{"compound": "cubic GaAs", "system": "Vac_As–Hᵢ, charge +1, spin 1/2, about Cs symmetry, nucleus: Ga with 3 As at 2.46 to 2.48 Å and 1 H at 2.79 Å, with the most spin", "method": "HSE", "remark": "this charge is never the stable one; the isotropic part lacks core polarization", "A_iso(⁶⁹Ga) [MHz]": 1626, "⁶⁹Ga anisotropic hyperfine parameter b (A∥ = a + 2b) [MHz]": 71.6}
{"compound": "wurtzite GaN", "system": "Sb_N, charge +1, spin 1/2, about C1 symmetry, nucleus: Ga with 3 N at 1.92 to 1.94 Å and 1 Sb at 2.41 Å, 2.41 Å from the atom with the most spin", "method": "DD-PBE0 on HSE06 geometries", "remark": "the isotropic part lacks core polarization", "A_iso(⁶⁹Ga) [MHz]": -37.5, "⁶⁹Ga anisotropic hyperfine parameter b (A∥ = a + 2b) [MHz]": 5.95}
{"compound": "beta-Ga₂O₃", "system": "P_O, charge 0, spin 1/2, on the O site with 3 Ga at a mean 1.91 Å, about Cs symmetry, nucleus: Ga with 3 O at 1.83 to 1.84 Å and 1 P at 2.20 Å, 2.2 Å from the atom with the most spin", "method": "HSE", "remark": "this charge is never the stable one; the isotropic part lacks core polarization", "A_iso(⁶⁹Ga) [MHz]": -54.5, "⁶⁹Ga anisotropic hyperfine parameter b (A∥ = a + 2b) [MHz]": 4.25}
{"compound": "zinc-blende GaP", "system": "Vac_Ga, charge -1, spin 1, about C3v symmetry, nucleus: Ga with 4 P at 2.36 to 2.39 Å, 2.36 Å from the atom with the most spin, mean of 6 alike", "method": "PBEsol on HSE06 geometries", "remark": "the isotropic part lacks core polarization", "A_iso(⁶⁹Ga) [MHz]": -2.67, "⁶⁹Ga anisotropic hyperfine parameter b (A∥ = a + 2b) [MHz]": 2.68}
{"compound": "Ga1 In1 O4 Zn1", "space_group": "P2/m", "system": "W_In–Vac_Ga, Ga and Zn ordered in rows, charge +1, spin 1/2, on the In site with 6 O at a mean 2.19 Å, about C1 symmetry, nucleus: Ga with 5 O at 1.81 to 2.15 Å, 2.15 Å from the atom with the most spin", "method": "HSE", "remark": "not fully relaxed; the isotropic part lacks core polarization", "A_iso(⁶⁹Ga) [MHz]": -46.9, "⁶⁹Ga anisotropic hyperfine parameter b (A∥ = a + 2b) [MHz]": -0.80}